DFT results

compound, space group, case, theory, remark, ΔE_sub [eV]
Mo4SSe3Te4, "P3m1, #156", "Sb-for-Te substitution (SbTe) (site 4 of 4), 1 in every 12 substituted", r²SCAN, doubtful: it includes the strain energy of another functional's geometry, 1.16
SnGe2SeTe2, "Cm, #8", "P-for-Te substitution (PTe) (site 1 of 2), 1 in every 8 substituted", TPSS, doubtful: it includes the strain energy of another functional's geometry, 0.66
ordered Mg0.5Zn0.5O, "R-3m, #166", "F-for-O substitution (FO) (next to 3 Mg and 3 Zn), 1 in every 16 substituted", PBE, -, 0.67
rhombohedral Sb2Te3, R-3m, "Se substituting for Te (3-fold site), 1 in 21", LDA, -, -0.07
MoRe3S4Te4, "R3m, #160", "Br-for-S substitution (BrS) (next to 3 Re), 1 in every 8 substituted", PBE, doubtful: it includes the strain energy of another functional's geometry, 1.75
PbGe, "P3m1, #156", "Sb-for-Pb substitution (SbPb) (site 1 of 3), 1 in every 12 substituted", PBE, doubtful: it includes the strain energy of another functional's geometry, 0.42
ordered W0.5Mo0.5C, "P-3m1, #164", "B-for-C substitution (BC), 1 in every 18 substituted", LDA, -, 0.31
Sr2H3I, "P-3m1, #164", "Te-for-I substitution (TeI), 1 in every 4 substituted", RPBE, doubtful: it includes the strain energy of another functional's geometry, 1.41